First-principles data

Within RPBE//rev-vdW-DF2, the dissociation of adsorbed CH2CHCCHCHCHC into adsorbed CHCHCCHCHCHC and H on Rh(111) is found to have an activation barrier from the adsorbed reactant of 0.54 eV.
Within RPBE//rev-vdW-DF2, the reaction Mo((CH3)3CN)2(N(CH3)2)2* → Mo((CH3)3CN)(N(CH3)2)2* + (CH3)3CN* on Mo(110) precovered with 9.1 H per nm² (supercell area of 1.75 nm²) (remark: the reactant is unbound in this method, so this means little) is found to have an activation barrier from the adsorbed reactant of 0.46 eV.
the reaction CH2OH* → CHOH* + H* on Ru(10-15) was studied in optB88-vdW//rev-vdW-DF2 (remark: the same calculation in rev-vdW-DF2 missed its lab check), where its activation barrier from the adsorbed reactant equals 0.52 eV.
the dissociation of adsorbed CH3NH into adsorbed CH3N and H on Ir(111) was studied in rev-vdW-DF2 (remark: this method missed its lab check), where its activation barrier from the adsorbed reactant equals 0.90 eV.